CaAu2 (Imma, #74), cell parameters taken from CaZn2 by HISS => theoretical band gap 0.00 eV
NaPSe2 (R3m, #160) by M06-SX => theoretical band gap 0.98 eV